Relaxed structures from a DFT study of As on Ga's site at the Ga core of the Lomer edge dislocation in GaAs (F-43m)

They can include metastable forms and reference structures, such as a clean host or a free molecule. Learned potentials proposed many of the starting structures, and made any amorphous part.

The defect in the dipole's cell (As281Ga279, charge -2), relaxed in r2SCAN:
560
Lattice="19.9079 -20.1493 -2.0116 19.9108 20.1493 1.9971 0 0 16.0337" pbc="T T T"
Ga 19.949 -17.999 -0.009
As 22.044 -16.556 -0.01
As 18.09 -16.484 -0.005
Ga 24.449 -12.288 -0.009
Ga 20.465 -12.236 -0.005
Ga 16.557 -12.146 -0.006
Ga 12.635 -11.988 -0.004
As 26.519 -10.895 -0.011
As 18.542 -10.752 -0.004
As 22.477 -10.807 -0.006
As 10.615 -10.68 -0.001
As 14.643 -10.683 -0.002
Ga 8.627 -6.675 -0.006
Ga 12.617 -6.685 -0.005
Ga 16.516 -6.551 -0.012
Ga 20.408 -6.484 -0.005
Ga 24.416 -6.472 -0.008
Ga 28.492 -6.407 -0.01
Ga 32.554 -6.396 -0.012
As 10.629 -5.371 0.009
As 6.724 -5.219 0
As 14.503 -5.206 -0.012
As 18.387 -5.046 0.001
As 22.351 -5.032 -0.006
As 26.39 -4.987 -0.006
As 34.664 -4.98 -0.016
As 30.519 -4.877 -0.011
Ga 9.38 -1.198 0.027
Ga 11.811 -1.149 0.032
Ga 5.525 -0.814 0.005
Ga 15.717 -0.816 0.009
Ga 1.519 -0.736 0.001
Ga 19.72 -0.742 -0.005
Ga 23.739 -0.706 -0.006
Ga 37.305 -0.7 -0.016
Ga 27.792 -0.635 -0.01
Ga 33.258 -0.634 -0.012
As 19.541 -19.395 1.995
Ga 18.317 -15.081 1.999
Ga 22.266 -15.136 1.995
As 20.346 -13.651 2
As 24.352 -13.739 1.994
As 16.482 -13.519 1.998
Ga 18.544 -9.352 1.995
Ga 22.487 -9.364 1.998
Ga 26.519 -9.408 1.993
Ga 10.617 -9.333 2
Ga 14.639 -9.335 2
As 8.608 -8.012 2.001
As 12.632 -8.017 2.003
As 16.582 -7.921 1.996
As 20.493 -7.905 1.999
As 24.49 -7.932 1.997
As 28.516 -7.902 1.993
Ga 10.621 -4.02 2.005
Ga 6.829 -3.85 2.002
Ga 14.411 -3.844 1.999
Ga 18.202 -3.625 2
Ga 22.167 -3.599 1.996
Ga 26.245 -3.531 1.997
Ga 34.801 -3.523 1.989
Ga 30.521 -3.378 1.993
As 8.792 -2.512 2.005
As 12.447 -2.507 1.985
As 5.102 -2.21 2.005
As 16.143 -2.212 2.004
As 20.081 -2.144 1.999
As 24.086 -2.119 1.998
As 36.967 -2.118 1.987
As 28.226 -2.019 1.995
As 32.817 -2.015 1.992
Ga 8.184 1.927 2.011
Ga 13.042 1.933 2.014
Ga 4.051 2.109 2.006
Ga 17.181 2.109 2
Ga 21.182 2.15 1.998
Ga 25.098 2.208 1.996
Ga 35.952 2.211 1.992
Ga 28.785 2.667 1.997
Ga 32.261 2.667 1.99
As 10.614 3.111 2.003
As 6.241 3.474 2.004
As 14.99 3.473 2.001
As 19.09 3.6 1.998
As 23.047 3.661 1.996
As 26.76 3.926 1.997
As 34.287 3.926 1.991
As 30.524 4.267 1.994
Ga 8.606 7.72 2.002
Ga 12.627 7.719 2.003
Ga 16.685 7.862 1.995
Ga 20.676 7.912 1.996
Ga 24.584 8.005 1.997
Ga 28.506 8.162 1.995
As 10.618 9.234 2.001
As 14.618 9.261 2
As 18.663 9.342 1.994
As 22.599 9.399 1.997
As 26.499 9.469 1.997
Ga 24.628 13.59 1.994
Ga 16.731 13.684 1.998
Ga 20.746 13.674 1.997
As 18.8 15.124 1.998
As 22.77 15.112 1.997
Ga 19.949 -17.999 3.999
As 22.044 -16.557 3.998
As 18.09 -16.484 4.003
Ga 24.448 -12.289 3.999
Ga 20.461 -12.231 4.002
Ga 16.556 -12.143 4.001
Ga 12.634 -11.984 4.004
As 26.518 -10.895 3.997
As 22.477 -10.807 4.002
As 10.616 -10.673 4.005
As 14.643 -10.68 4.003
As 18.537 -10.744 4.001
Ga 8.629 -6.667 4.005
Ga 12.61 -6.669 4.004
Ga 16.517 -6.552 4.003
Ga 20.404 -6.478 4.001
Ga 24.415 -6.471 4
Ga 28.491 -6.407 3.998
Ga 32.553 -6.395 3.996
As 10.621 -5.359 4.005
As 6.723 -5.216 4.006
As 14.511 -5.213 4.003
As 18.383 -5.041 4.002
As 22.35 -5.03 4.001
As 26.389 -4.986 4.001
As 34.664 -4.98 3.993
As 30.518 -4.876 3.997
Ga 9.399 -1.221 4.004
Ga 11.836 -1.215 4.004
Ga 5.534 -0.812 4.006
Ga 15.706 -0.81 4.003
Ga 1.52 -0.736 4.008
Ga 19.717 -0.739 4.001
Ga 23.738 -0.706 4.002
Ga 37.305 -0.7 3.992
Ga 27.792 -0.635 3.999
Ga 33.257 -0.634 3.997
As 7.742 0.533 4.006
As 13.497 0.534 4.003
As 3.665 0.705 4.008
As 17.574 0.708 4.001
As 21.598 0.759 4.002
As 25.611 0.836 3.999
As 35.437 0.843 3.996
As 29.277 1.33 4.001
As 31.77 1.33 3.995
Ga 10.615 4.644 4.005
Ga 6.41 4.918 4.007
Ga 14.822 4.92 4.003
Ga 18.868 5.017 4.003
Ga 22.823 5.066 4
Ga 26.67 5.297 4.001
Ga 34.378 5.296 3.995
Ga 30.525 5.565 3.998
As 8.585 6.212 4.005
As 12.647 6.212 4.005
As 16.784 6.417 4.003
As 20.792 6.496 4.001
As 24.656 6.632 4.002
As 28.513 6.831 4
As 32.536 6.831 3.998
Ga 10.617 10.736 4.005
Ga 14.622 10.748 4.005
Ga 18.656 10.785 4.001
Ga 22.596 10.794 4
Ga 26.509 10.818 3.999
As 16.655 12.222 4.002
As 20.652 12.248 4.001
As 24.558 12.222 4
As 12.625 12.256 4.004
Ga 22.954 16.528 4.001
Ga 18.983 16.556 4.002
As 21.073 18.008 4.002
As 19.541 -19.395 6.003
Ga 18.317 -15.081 6.007
Ga 22.267 -15.136 6.002
As 20.347 -13.651 6.005
As 24.354 -13.74 6.003
As 16.483 -13.519 6.005
Ga 18.545 -9.351 6.007
Ga 22.487 -9.364 6.005
Ga 26.519 -9.408 6.001
Ga 10.617 -9.332 6.01
Ga 14.64 -9.335 6.007
As 8.608 -8.011 6.009
As 12.632 -8.017 6.005
As 16.582 -7.921 6.01
As 20.493 -7.905 6.003
As 24.49 -7.932 6.004
As 28.516 -7.902 6.001
Ga 10.622 -4.021 6.004
Ga 6.83 -3.85 6.008
Ga 14.412 -3.844 6.007
Ga 18.203 -3.625 6.004
Ga 22.167 -3.599 6.004
Ga 26.245 -3.531 6.005
Ga 34.801 -3.523 5.997
Ga 30.521 -3.378 6.002
As 8.793 -2.512 6.004
As 12.447 -2.508 6.024
As 5.102 -2.211 6.008
As 16.144 -2.212 6.001
As 20.081 -2.143 6.005
As 24.086 -2.12 6.006
As 36.967 -2.118 5.996
As 28.226 -2.019 6.003
As 32.817 -2.015 6.001
Ga 8.184 1.926 6.001
Ga 13.043 1.932 5.992
Ga 4.051 2.108 6.01
Ga 17.181 2.108 6.002
Ga 21.182 2.149 6.006
Ga 25.098 2.208 6.004
Ga 35.953 2.211 6
Ga 28.785 2.667 6.005
Ga 32.261 2.666 5.999
As 10.614 3.11 6.005
As 6.242 3.473 6.01
As 14.99 3.473 6.006
As 19.09 3.6 6.007
As 23.047 3.661 6.004
As 26.76 3.926 6.005
As 34.287 3.925 5.999
As 30.524 4.266 6.002
Ga 8.606 7.72 6.007
Ga 12.627 7.718 6.007
Ga 16.685 7.862 6.011
Ga 20.677 7.914 6.005
Ga 24.587 8.009 6.005
Ga 28.508 8.166 6.003
As 10.618 9.234 6.009
As 14.618 9.261 6.01
As 18.663 9.342 6.008
As 22.6 9.401 6.005
As 26.501 9.474 6.004
Ga 24.63 13.594 6.003
Ga 16.731 13.684 6.007
Ga 20.745 13.675 6.004
As 18.799 15.124 6.006
As 22.768 15.112 6.003
Ga 19.951 -17.999 8.007
As 22.047 -16.556 8.007
As 18.092 -16.484 8.011
Ga 24.449 -12.288 8.006
Ga 20.466 -12.236 8.009
Ga 16.557 -12.146 8.009
Ga 12.635 -11.988 8.011
As 26.519 -10.895 8.005
As 18.542 -10.752 8.007
As 22.477 -10.806 8.009
As 10.615 -10.679 8.01
As 14.643 -10.682 8.009
Ga 8.627 -6.674 8.016
Ga 12.617 -6.684 8.013
Ga 16.516 -6.551 8.018
Ga 20.408 -6.484 8.007
Ga 24.417 -6.472 8.008
Ga 28.492 -6.407 8.006
Ga 32.554 -6.395 8.004
As 10.629 -5.372 8
As 6.724 -5.218 8.012
As 14.504 -5.206 8.018
As 18.387 -5.046 8.004
As 22.351 -5.032 8.008
As 26.39 -4.987 8.01
As 34.664 -4.98 8.001
As 30.519 -4.876 8.005
Ga 9.38 -1.198 7.983
Ga 11.809 -1.149 7.977
Ga 5.525 -0.816 8.008
Ga 15.717 -0.817 7.997
Ga 1.52 -0.736 8.016
Ga 19.72 -0.742 8.008
Ga 23.739 -0.707 8.01
Ga 37.305 -0.7 8
Ga 27.792 -0.635 8.007
Ga 33.258 -0.634 8.006
As 7.726 0.545 8.009
As 13.51 0.547 8.001
As 3.663 0.707 8.016
As 17.576 0.709 8.008
As 21.598 0.759 8.011
As 25.611 0.837 8.008
As 35.437 0.843 8.005
As 29.277 1.33 8.009
As 31.77 1.33 8.003
Ga 10.615 4.651 7.998
Ga 6.412 4.916 8.012
Ga 14.808 4.902 8.017
Ga 18.864 5.016 8.011
Ga 22.821 5.066 8.008
Ga 26.669 5.297 8.008
Ga 34.378 5.296 8.003
Ga 30.524 5.565 8.006
As 8.585 6.214 8.012
As 12.646 6.213 8.013
As 16.773 6.406 8.019
As 20.789 6.495 8.009
As 24.655 6.632 8.008
As 28.512 6.831 8.005
As 32.536 6.831 8.004
Ga 10.616 10.737 8.012
Ga 14.621 10.749 8.013
Ga 18.659 10.789 8.01
Ga 22.597 10.795 8.01
Ga 26.509 10.819 8.008
As 16.655 12.223 8.011
As 24.558 12.222 8.008
As 12.625 12.257 8.012
As 20.654 12.25 8.009
Ga 22.954 16.528 8.007
Ga 18.983 16.556 8.011
As 21.072 18.008 8.01
As 19.548 -19.394 10.012
Ga 18.318 -15.081 10.015
Ga 22.268 -15.136 10.011
As 20.348 -13.652 10.014
As 24.354 -13.739 10.01
As 16.483 -13.52 10.013
Ga 18.554 -9.362 10.012
Ga 22.489 -9.365 10.013
Ga 26.52 -9.409 10.01
Ga 10.615 -9.344 10.016
Ga 14.643 -9.344 10.016
As 8.605 -8.024 10.014
As 12.632 -8.031 10.012
As 16.591 -7.937 10.011
As 20.496 -7.907 10.012
As 24.491 -7.932 10.013
As 28.517 -7.901 10.01
Ga 10.611 -4.08 10.02
Ga 6.814 -3.869 10.023
Ga 14.465 -3.873 10.05
Ga 18.223 -3.645 10.009
Ga 22.171 -3.603 10.012
Ga 26.246 -3.532 10.014
Ga 34.803 -3.522 10.006
Ga 30.522 -3.377 10.01
As 8.811 -2.54 9.969
As 12.446 -2.539 9.986
As 5.11 -2.208 10.017
As 16.166 -2.22 9.998
As 20.086 -2.145 10.012
As 24.087 -2.12 10.014
As 36.97 -2.118 10.004
As 28.226 -2.018 10.012
As 32.819 -2.014 10.01
Ga 8.198 1.936 9.995
Ga 12.993 1.925 9.982
Ga 4.055 2.109 10.017
Ga 17.176 2.103 10.01
Ga 21.177 2.149 10.014
Ga 25.096 2.208 10.012
Ga 35.954 2.212 10.009
Ga 28.785 2.667 10.013
Ga 32.261 2.666 10.007
As 10.605 3.123 10.011
As 14.971 3.449 10.036
As 6.247 3.473 10.02
As 19.083 3.599 10.016
As 23.043 3.661 10.012
As 26.759 3.926 10.013
As 34.287 3.926 10.007
As 30.523 4.266 10.01
Ga 8.607 7.721 10.015
Ga 12.625 7.721 10.016
Ga 16.686 7.866 10.015
Ga 20.676 7.913 10.013
Ga 24.584 8.006 10.012
Ga 28.506 8.162 10.01
As 10.617 9.236 10.017
As 14.617 9.262 10.017
As 18.664 9.345 10.013
As 22.599 9.4 10.013
As 26.499 9.469 10.009
Ga 24.629 13.591 10.013
Ga 16.731 13.685 10.015
Ga 20.746 13.675 10.013
As 18.8 15.124 10.015
As 22.77 15.113 10.011
Ga 19.951 -17.999 12.017
As 22.047 -16.556 12.015
As 18.092 -16.484 12.02
Ga 24.449 -12.288 12.016
Ga 20.466 -12.236 12.019
Ga 16.559 -12.148 12.018
Ga 12.634 -11.99 12.021
As 26.52 -10.895 12.014
As 18.543 -10.752 12.018
As 22.478 -10.807 12.019
As 10.615 -10.681 12.021
As 14.644 -10.686 12.02
Ga 8.617 -6.696 12.022
Ga 12.613 -6.707 12.02
Ga 16.546 -6.581 12.019
Ga 20.414 -6.487 12.018
Ga 24.419 -6.473 12.017
Ga 28.493 -6.407 12.015
Ga 32.554 -6.395 12.013
As 10.621 -5.396 12.021
As 14.524 -5.258 12.02
As 6.723 -5.229 12.023
As 18.394 -5.048 12.019
As 22.354 -5.033 12.018
As 26.391 -4.987 12.019
As 34.664 -4.98 12.01
As 30.519 -4.876 12.014
Ga 9.2 -1.349 12.022
As 11.864 -1.304 12.021
Ga 15.773 -0.876 12.019
Ga 5.531 -0.822 12.023
Ga 1.526 -0.738 12.025
Ga 19.721 -0.749 12.018
Ga 23.736 -0.708 12.019
Ga 37.309 -0.7 12.009
Ga 27.79 -0.635 12.016
Ga 33.26 -0.633 12.014
As 13.507 0.504 12.02
As 7.772 0.569 12.023
As 3.677 0.711 12.025
As 17.571 0.714 12.018
As 21.593 0.759 12.019
As 25.608 0.837 12.016
As 35.441 0.843 12.013
As 29.277 1.33 12.017
As 31.77 1.33 12.011
Ga 10.615 4.653 12.021
Ga 6.413 4.919 12.023
Ga 14.814 4.919 12.02
Ga 18.864 5.016 12.019
Ga 22.821 5.065 12.016
Ga 26.669 5.296 12.017
Ga 34.379 5.295 12.011
Ga 30.524 5.564 12.014
As 8.586 6.215 12.021
As 12.645 6.216 12.021
As 16.778 6.415 12.02
As 20.79 6.495 12.017
As 24.654 6.631 12.017
As 28.512 6.83 12.014
As 32.536 6.83 12.013
Ga 10.616 10.738 12.021
Ga 14.621 10.749 12.021
Ga 18.658 10.789 12.018
Ga 22.594 10.791 12.017
Ga 26.504 10.81 12.015
As 16.655 12.223 12.019
As 20.653 12.25 12.017
As 24.556 12.218 12.015
As 12.625 12.258 12.021
Ga 22.956 16.524 12.016
Ga 18.986 16.556 12.019
As 21.078 18.009 12.018
As 19.541 -19.394 14.02
Ga 18.318 -15.081 14.024
Ga 22.267 -15.137 14.02
As 20.348 -13.652 14.024
As 24.354 -13.74 14.019
As 16.483 -13.52 14.023
Ga 18.554 -9.362 14.025
Ga 22.489 -9.365 14.023
Ga 26.52 -9.409 14.019
Ga 10.615 -9.345 14.027
Ga 14.643 -9.345 14.025
As 8.605 -8.024 14.03
As 12.631 -8.031 14.029
As 16.591 -7.937 14.028
As 20.496 -7.906 14.024
As 24.491 -7.933 14.022
As 28.517 -7.902 14.018
Ga 10.609 -4.08 14.023
Ga 6.813 -3.869 14.023
Ga 14.464 -3.872 13.991
Ga 18.223 -3.645 14.028
Ga 22.171 -3.603 14.022
Ga 26.246 -3.532 14.023
Ga 34.803 -3.523 14.014
Ga 30.522 -3.377 14.019
As 5.109 -2.208 14.03
As 16.166 -2.22 14.041
As 20.085 -2.145 14.025
As 24.087 -2.12 14.024
As 36.97 -2.118 14.013
As 28.226 -2.018 14.02
As 32.819 -2.014 14.018
Ga 4.056 2.109 14.033
Ga 17.176 2.104 14.027
Ga 21.177 2.149 14.023
Ga 25.096 2.208 14.02
Ga 35.954 2.212 14.017
Ga 28.785 2.667 14.022
Ga 32.261 2.666 14.015
As 10.605 3.124 14.032
As 14.97 3.449 14.004
As 6.247 3.474 14.026
As 19.083 3.599 14.023
As 23.043 3.66 14.02
As 26.759 3.926 14.021
As 34.287 3.926 14.015
As 30.523 4.266 14.019
Ga 8.607 7.72 14.027
Ga 12.624 7.721 14.028
Ga 16.686 7.866 14.024
Ga 20.676 7.912 14.021
Ga 24.584 8.004 14.022
Ga 28.506 8.16 14.019
As 10.617 9.236 14.026
As 14.617 9.262 14.026
As 18.664 9.345 14.021
As 22.598 9.399 14.021
As 26.498 9.468 14.02
Ga 24.622 13.584 14.02
Ga 16.731 13.684 14.024
Ga 20.745 13.673 14.022
As 18.8 15.124 14.023
As 22.769 15.112 14.021
As 8.809 -2.539 14.075
As 12.445 -2.539 14.056
Ga 8.198 1.937 14.051
Ga 12.992 1.926 14.058
As 7.726 0.546 16.037
As 13.509 0.548 16.038
As 3.663 0.708 16.034
As 17.576 0.709 16.028
As 21.598 0.759 16.027
As 25.611 0.837 16.024
As 35.437 0.843 16.021
As 29.277 1.33 16.026
As 31.77 1.33 16.02
Ga 10.615 4.652 16.045
Ga 6.412 4.916 16.034
Ga 14.808 4.902 16.023
Ga 18.863 5.015 16.027
Ga 22.821 5.065 16.025
Ga 26.669 5.296 16.026
Ga 34.378 5.295 16.02
Ga 30.524 5.564 16.023
As 8.585 6.214 16.031
As 12.646 6.213 16.03
As 16.773 6.406 16.021
As 20.789 6.495 16.025
As 24.654 6.631 16.026
As 28.512 6.83 16.024
As 32.536 6.83 16.023
Ga 10.617 10.737 16.031
Ga 14.621 10.749 16.03
Ga 18.658 10.789 16.026
Ga 22.594 10.791 16.026
Ga 26.504 10.81 16.025
As 16.655 12.223 16.027
As 20.653 12.249 16.026
As 24.556 12.218 16.026
As 12.625 12.257 16.03
Ga 22.956 16.523 16.026
Ga 18.986 16.555 16.028
As 21.078 18.009 16.027
